Simulation summary

At the r2SCAN level, a N3≡Ga• dangling bond near the SiO2/GaN polar-face interfaces (0.7 Å into the GaN from interface 1, the Ga face, (0001), of GaN against SiO2, total charge 0, reaction: Ga• + NH3 → Ga-NH2 + H) (remark: one path at one site in one model; the released atom ends up bonded, not free; only one step of a longer route, starting from an intermediate; not checked against measurements) shows a forward barrier of 1.40 eV, a reverse barrier of 0.32 eV and a reaction energy (final less initial state) of 1.09 eV.

At the PBE0-D3(BJ)//ωB97X-D3(BJ) level, the reaction of Mo(OH)F5 with H2O to form Mo(OH)2F4 and HF in the gas phase (remark: the same calculation in ωB97M-V missed its lab check on transition metals' reaction enthalpies) shows a reaction enthalpy at 298 K of 7.6 kJ/mol.

According to rev-vdW-DF2, MoCl4 adsorbed on Mo(110) with a precoverage of 10.7 CO nm⁻² (1.12 nm² surface supercell) (remark: it may split as it lands; a ligand has nearly left the adsorbed molecule) has a net Bader charge on the adsorbate of 0.41 e, a work function change on adsorption of -0.56 eV and a highest harmonic wavenumber of the adsorbate of 421 cm-1.

According to r²SCAN on HSE06 geometries, N on O's site next to interstitial H in cubic Y2O3 [Ia-3] (charge -1, spin 1/2, about C1 symmetry, nucleus: Y with 6 O at 2.27 to 2.35 Å, 3.76 Å from the atom with the most spin) (remark: hardly checked against measurements for such a metal; this charge is never the stable one; the orbital term is left out, and may be large; the isotropic part lacks core polarization) has an isotropic ⁸⁹Y hyperfine coupling a of -29.6 MHz and an axial ⁸⁹Y hyperfine coupling b (A∥ = a + 2b) of -1.48 MHz.

According to RPBE on r²SCAN geometries, Ir migration by the vacancy mechanism in Ti [P63/mmc] (on Ti's site, paired with a vacancy of Ti) (remark: the same calculation in r2SCAN missed its lab check on differences between solutes; a lower path may be missing) has an activation energy of diffusion with equilibrium vacancies of 2.69 eV and an activation energy of diffusion at a fixed vacancy concentration of 0.60 eV.

At the r2SCAN level, a Zn atom (with a share of the trapped electrons; neighbours O at 2.01, 2.02 and 2.04 Å; nearest metal Zn at 2.45 Å; 3.51 Å from the defect) at interstitial H (charge -1; as a hydroxyl; nearest metals Zn at 2.5 Å, Zn at 2.6 Å, Zn at 2.7 Å, Zn at 2.7 Å and Zn at 2.8 Å) in amorphous indium zinc oxide with an atomic In:Zn ratio of 1:3 (remark: a learned potential made the glass; it may ionize in a larger cell; metals trap two of the electrons, and in HSE06 such forms are almost never as stable as charge +1; includes a lasting rearrangement of the glass) shows a gain of s electrons in the atom's sphere (relative to the same atom without the defect) of 0.08.

According to optB88-vdW//rev-vdW-DF2, the reaction Ir(cod)(Cp)* → Ir(cyclo[CCHCHCHCH])(cod)* + H* on Ir(211) precovered with 7.7 CO per nm² (1.82 nm² cell, cod: 1,5-cyclooctadiene) (remark: the same calculation in rev-vdW-DF2 missed its lab check on clean surfaces' barriers; the saddle has no imaginary mode on a rigid slab; the barrier may be too low, as DFT didn't follow the whole path; any barrier to entering the layer is left out) has an energy of the transition state relative to the gas-phase reactant of -1.01 eV.

According to r2SCAN, an O atom (bonded to 4 In; to 3 In and 1 Zn without the defect; 3.39 Å from the defect) at an O vacancy with one H 2.5 Å away (charge -1; as H on metal; the missing O was bonded to 2 In and 2 Zn; the metals nearest to the vacant site are In at 1.6 Å, In at 1.9 Å, In at 2.5 Å, Zn at 2.5 Å and Zn at 2.8 Å) in amorphous In-Ga-Zn-O (In:Ga:Zn = 5:1:6) (remark: such values missed their lab check; a learned potential made the glass; it may ionize in a larger cell; metals trap two of the electrons, and in HSE06 such forms are almost never as stable as charge +1; includes a lasting rearrangement of the glass) has a quadrupole coupling C_Q of ¹⁷O of -2.54 MHz and a field-gradient asymmetry η of 0.10.

According to RPBE, B at the Σ9 (221)[1-10] symmetric tilt grain boundary in bcc W (1.11 solute atoms per nm²) (remark: the same calculation in r2SCAN missed its lab check) has a segregation energy from its most stable site in bulk W (negative if bound) (most stable site) of -3.22 eV.

According to LDA, monoclinic (P21/c) Hf0.5Zr0.5O2 with N on 1.56% of the anion sites and F on 1.56% of the anion sites (0 GPa, Hf16Zr16O62NF quasirandom supercell, single configuration) (remark: not checked against measurements) has a longest edge of the pseudocubic cell of 5.238 Å.

According to HSE06, interstitial-type O defect near the boundary of non-crystalline HfO2 on non-crystalline InGaZn4O7 (1.6 Å into amorphous HfO2 from interface 2, bonded to 1 O at charge +2 and to 1 Hf + 1 In + 2 Zn at charge -2) (remark: one site in one model; a metastable level; the defect moves or rebonds away from this site; its depth differs with its charge; this method missed its lab check) has a transition level above valence band of amorphous InGaZn4O7 (+1/-2) of 1.95 eV, a transition level above valence band of amorphous InGaZn4O7 (0/-1) of 1.90 eV, a transition level below conduction band of amorphous InGaZn4O7 (0/-1) of 0.57 eV, a transition level above valence band of amorphous HfO2 (0/-1) of 1.87 eV and a transition level below conduction band of amorphous HfO2 (0/-1) of 3.68 eV.

According to r²SCAN ΔSCF, an O atom (neighbours Ga at 2.02 Å (which has 5 O), Ga at 2.04 Å (5 O), In at 2.17 Å (5 O), In at 2.24 Å (5 O); 2.66 Å from the defect) at an O vacancy holding one H (charge -1; as H on metal; the missing O was bonded to 3 In and 1 Ga; nearest metals Ga at 1.8 Å, In at 2.2 Å, In at 2.4 Å, In at 2.7 Å and Ga at 2.8 Å) in amorphous indium gallium oxide with an atomic In:Ga ratio of 1:2 (remark: not checked against measurements; a learned potential made the glass; metals trap two of the electrons, and in HSE06 such forms are almost never as stable as charge +1; includes a lasting rearrangement of the glass; without the cell's charged background, about 0.2 eV higher per unit of positive charge) has a core-level O 1s binding-energy shift (relative to its element's mean in the defect-free film) of 0.43 eV.

At the PBEsol ΔSCF on r²SCAN+rVV10 geometries level, an N atom (in C8H24N4Ta; bonded to 2 C and Ta, and to Zn of the surface) of the adsorbed product of the step O-H* + Ta(NMe2)5 → O-Ta(NMe2)4* + HNMe2 on (0001)-oriented wurtzite-phase ZnO, surface-hydroxylated to 5.6 bridging OH groups/nm² (surface coverage 0.92 nm⁻²) (remark: its lab check passed, but had no case like this; the slab has an unscreened polarization field; the slab's own field lowers the top's lines by roughly 0.2 eV against the substrate's; the product may have lower forms) shows a core-level N 1s binding energy (from the vacuum level of the adsorbate-free surface, calibrated to one measured line) of 401.17 eV.

At the r²SCAN on HSE06 geometries level, the Hf_{Si}–Hf_{Si} complex in α-quartz SiO2 (charge -1, spin 1/2, about C1 symmetry, nucleus: O with 2 Hf at 1.93 to 1.97 Å, 1.97 Å from the atom with the most spin) (remark: in a test radical the isotropic part was over 25% off the all-electron value) shows an isotropic ¹⁷O hyperfine coupling a of -13.8 MHz and an axial ¹⁷O hyperfine coupling b (A∥ = a + 2b) of -11.3 MHz.

According to LAK on r²SCAN geometries, an O atom (bonded to 1 In and 2 Ga; 3.61 Å from the defect) at an O vacancy holding two H (charge +2; as one H on metal and a hydroxyl; the missing O was bonded to 1 In, 1 Ga and 1 Zn; nearest metals Zn at 1.9 Å, Ga at 2.1 Å, In at 2.9 Å, Ga at 3.3 Å and Ga at 3.3 Å) in amorphous In-Ga-Zn oxide (In:Ga:Zn = 1:2:1) (remark: such values missed their lab check; a learned potential made the glass) has a quadrupole coupling C_Q of ¹⁷O of -3.45 MHz.

At the rev-vdW-DF2 level, the bond-breaking step that turns adsorbed Hf(NH2)F3 into adsorbed Hf(NH2)F2 plus fluorine adatom on Hf/N-terminated HfN(100) shows a Hf-F distance in the transition state (breaking bond) of 3.89 Å, a magnitude of the transition state's imaginary frequency (rigid slab) of 88 cm-1, a net Bader charge on the adsorbate in the transition state of -1.22 e and a zero-point correction to the forward barrier of -0.02 eV.

At the r2SCAN level, the P_{Si}–Vac_{Si} complex in zinc-blende SiC (3C polytype, charge -1, Cs symmetry, local vibrational mode: the highest of 3, mainly a stretch of C-P) (remark: may lie within the host's longitudinal optical band) shows a share of the mode's kinetic energy (on a C 1.70 Å from the defect's P) of 0.69 and a share of the mode's kinetic energy (on the defect's P) of 0.13.

According to PBE0-D3(BJ)//ωB97X-D3(BJ), the reactant complex of the gas-phase ligand exchange RuCl2(CO)3 + SiH3N(CH3)2 → Ru(N(CH3)2)Cl(CO)3 + SiH3Cl (singlet) (remark: not checked against measurements) has an enthalpy at 298 K relative to the separated reactants of -127.2 kJ/mol.

According to r2SCAN, AlSb (F-43m) with a substitutional germanium concentration of 1.1×10²¹ cm⁻³ (6.25% of the antimony sublattice) (periodic doping, neutral charge state, lattice vectors held at pristine r2SCAN+rVV10 values, SOC off) (remark: not checked against measurements) has a dopant scattering potential for holes (rms matrix element times cell volume, between states 0.72 Å⁻¹ apart and 0.22 eV from the band edge) of 49 eV Å³.

According to r²SCAN+rVV10//rev-vdW-DF2, the AlH(CH3) adsorbate on the CoAl(110) slab with mixed Al–Co termination and a pre-existing Al adlayer of 14.3 atoms/nm² (0.91 nm² surface supercell) (remark: the same calculation in rev-vdW-DF2 missed its lab check on clean surfaces; the slab's lower magnetic state isn't used) has a formation energy (against Al(s) and CH4(g)) of -0.06 eV and a change in adsorption energy from the clean surface (positive if weaker) of 1.72 eV.

According to G0W0@ωB97X-D3(BJ)//ωB97X-D3(BJ), gaseous TeCl(SH) (name: chloro(sulfanyl)tellurium) (remark: not checked against measurements) has a binding energy of occupied level 8 (counted from the highest, with levels of like energy grouped) of 19.3 eV, a binding energy of occupied level 9 (counted from the highest, with levels of like energy grouped) of 23.5 eV and a binding energy of occupied level 10 (counted from the highest, with levels of like energy grouped) of 25.3 eV.

At the r²SCAN molecular dynamics level, the recoil ejection of Cl from the surface of initially bare Cu(110), then modified (added Cl: 16.7 per nm²) (kick along the outward normal to the Cl atom, which has 2 Cl-Cu bonds to the surface and lies 2.61 Å below the highest atom, 0.72 nm² cell at 0 K, one trajectory after a recoil of 5.866 eV) shows a force pulling the Cl back (at 77.76 fs) of 0.94 eV/Å, a force pulling the Cl back (at 91.66 fs) of 0.69 eV/Å, a force pulling the Cl back (at 110.13 fs) of 0.45 eV/Å, a force pulling the Cl back (at 130.1 fs) of 0.31 eV/Å and a force pulling the Cl back (at 147.74 fs) of 0.20 eV/Å.

At the HSE06 on r²SCAN+rVV10 geometries level, LaLuO3 with the perovskite structure (-2% biaxial strain in the (110) film plane, Pnma symmetry) (remark: not checked against measurements; 4f levels left out) shows a theoretical band gap of 6.5 eV.

According to RPBE on r²SCAN geometries, Fe migration by the vacancy mechanism in V2N [P-31m] (on V's site, paired with a vacancy of V) has a magnetic moment of Fe (in the lowest state) of 1.65 μB.

At the r2SCAN level, a Zn atom (with a share of the trapped electrons; neighbours O at 1.92 and 1.98 Å; nearest metal Zn at 2.40 Å; 2.07 Å from the defect) at an O vacancy holding one H (charge -1; as H on metal; the missing O was bonded to 1 In and 3 Zn; nearest metals Zn at 1.9 Å, Zn at 2.1 Å, In at 2.3 Å, Zn at 2.4 Å and Zn at 2.8 Å) in amorphous In-Zn oxide (In:Zn = 1:2) (remark: such values missed their lab check; a learned potential made the glass; it may ionize in a larger cell; metals trap two of the electrons, and in HSE06 such forms are almost never as stable as charge +1) shows a quadrupole coupling C_Q of ⁶⁷Zn of 44.9 MHz and a field-gradient asymmetry η of 0.31.

According to B3LYP-D4/C-PCM, the fifth intermediate in the aqueous cleavage of the Si-N bond of SiF2-NH in the ring SiF2NH(SiH2NH)3 (a cluster model of silicon nitride) by HF (3 further explicit waters, etchant at 1 mol/L, associative path; at this point: adduct) has a Si-N distance (bond to the leaving group) of 1.952 Å, a Si-O distance (new bond) of 1.741 Å and an angle between the new bond and the bond to the leaving group of 87 degrees.

According to r2SCAN, a Ga atom (bonded to 5 O; 3.33 Å from the defect) at interstitial H (charge +1; as a hydroxyl; nearest metals Ga at 2.4 Å, Ga at 2.4 Å, Ga at 2.8 Å, Ga at 3.0 Å and Ga at 3.3 Å) in Ga2O3 in the amorphous phase (remark: not checked against measurements; a learned potential made the glass; without the cell's charged background, about 0.2 eV higher per unit of positive charge; with the core hole its sign may differ) has an initial-state Ga 1s binding-energy shift (relative to its element's mean in the defect-free film) of 0.16 eV and an initial-state Ga 1s binding-energy shift (relative to the same atom without the defect) of 0.14 eV.

At the r²SCAN+rVV10 level, a Ni atom (in C3NiO3; bonded to 3 C, and to O of the surface) of the adsorbed product of the step Ni(CO)4 → Ni(CO)3* + CO on hydroxylated m-HfO2(-111) slab with 2.3 singly coordinated and 2.3 bridge-bonded OH groups per nm² of surface (surface coverage 0.76 nm⁻²) (remark: the product may have lower forms) shows a shortest bond length Ni-C of 1.76 Å, a longest bond length Ni-C of 1.79 Å, a bond length Ni-O (to the surface) of 2.02 Å and a height above the adsorbate-free surface's top heavy atom of 0.8 Å.

According to RPBE, a single Ni adatom on Pd(111) (remark: the same calculation in r2SCAN+rVV10 missed its lab check on metal adatoms; the slab's magnetism may be an artefact) has an adsorption energy from the free atom (negative if bound) of -3.016 eV.

According to r2SCAN, bulk ZnO (P63mc) in which molybdenum occupies 6.25% of the zinc positions (impurity density 2.6×10²¹ cm⁻³) (q = 0 dopants in a periodic supercell, undoped-host r2SCAN lattice parameters, site symmetry Cs, scalar-relativistic) (remark: not checked against measurements; another form is close in energy, and other methods may prefer it) has a mean energy of the second-lowest minority-spin Mo d level in the conduction band (above the valence band edge) of 4.40 eV, a bottom of the second-lowest minority-spin Mo d level in the conduction band (above the valence band edge) of 3.76 eV, a top of the second-lowest minority-spin Mo d level in the conduction band (above the valence band edge) of 6.22 eV, a filling of the second-lowest minority-spin Mo d level in the conduction band of 0.0 % and a share on Mo of the second-lowest minority-spin Mo d level in the conduction band of 60 %.

According to r2SCAN, Sc diffusion by exchange with a vacancy in TaN [P-6m2] (on the Ta sublattice, in a pair with one Ta vacancy) (remark: not checked against measurements) has a solute-vacancy binding energy (positive if they attract) of 0.63 eV.

At the LC-ωPBE-D3(BJ)/SMD//B3LYP-D4 level, the aqueous cleavage of the Si-O bond of Si(C6H5)(OH)2-OSiH3 (a cluster model of a low-k film or a silane's monolayer) by water (helped by H3PO4) (3 further explicit waters, etchant at 1 mol/L, associative path) (remark: this method missed its lab check; in ωB97M-V/SMD it lies below a neighboring minimum, so is no barrier from that side) shows a Gibbs energy of the second transition state relative to the separated reactants (2 H transfers, 25 °C) of 77.4 kJ/mol and a Gibbs energy of the third transition state relative to the separated reactants (Si-O breaks and H transfer, 25 °C) of 75.1 kJ/mol.